First-principles data

formula	system	theory	remark	result
CH2CHCC adsorbed on Ru(10-15)	-	optB88-vdW//rev-vdW-DF2	the same calculation in rev-vdW-DF2 missed its lab check	formation energy referenced to gas-phase CH$_{4}$ and H$_{2}$ 3.00 eV
nitrogen substituting for oxygen in amorphous InGaZnO$_{4}$ generated with a cooling rate of 3 K/ps	replacing O that had bonds to Ga (1.88 Å), Zn (2.02 and 2.10 Å) and In (2.29 Å), n-type limit (E$_{F}$ at CBM), ½N$_{2}$ and ½O$_{2}$ reservoirs	r²SCAN	a learned potential made the glass; not checked against measurements, and a related check on crystals missed; one site in one model	E$_{f}$ (q = -1) 3.96 eV
AlHCl on Ir(111)	-	optB88-vdW//rev-vdW-DF2	the same calculation in rev-vdW-DF2 missed its lab check; a bond is so stretched that an adsorbate may be little more than its pieces	energy of formation from Al(s) and HCl(g) -3.85 eV
SiOH on Mo(110)	-	r2SCAN+rVV10//rev-vdW-DF2	the same calculation in rev-vdW-DF2 missed its lab check	ΔE$_{f}$ (vs. H$_{2}$O(g), SiH$_{4}$(g), H$_{2}$(g)) -2.44 eV
interstitial F in amorphous In-Zn-O with an In/Zn atomic ratio of 1/5	fluoride site in the -1 state, F bound to 3 Zn (2.04, 2.16, 2.33 Å), E$_{F}$ at the CB edge, vs. ½F$_{2}$	HSE06 (relaxed in HSE06)	a learned potential made the glass; not checked against measurements; one site in one model	E$_{f}$ (q = -1) -2.96 eV
incoming C atom adsorbed on Rh(111) with 4.0 C per nm² already on the surface	lateral cell area: 1.01 nm²	r2SCAN+rVV10//rev-vdW-DF2	the same calculation in rev-vdW-DF2 missed its lab check on clean surfaces; the slab's lower magnetic state isn't used	formation energy referenced to gas-phase CH$_{4}$ and H$_{2}$ 2.12 eV; adsorption energy relative to that on the clean surface (positive = destabilized) 0.72 eV
SiICH$_{3}$ on Si-terminated tetragonal MoSi$_{2}$(112)	-	r2SCAN+rVV10//rev-vdW-DF2	the same calculation in rev-vdW-DF2 missed its lab check	E$_{form}$ using CH$_{4}$, SiH$_{4}$, HI and H$_{2}$ gases as references -1.50 eV
cyclo[CCHCHCHCH] adsorbed on Si-terminated C54-TiSi2(111) precovered with 2.2 Ti(Cp) per nm²	lateral cell area: 1.82 nm²	optB88-vdW//rev-vdW-DF2	the same calculation in rev-vdW-DF2 missed its lab check on clean surfaces	formation energy referenced to gas-phase CH$_{4}$ and H$_{2}$ 6.22 eV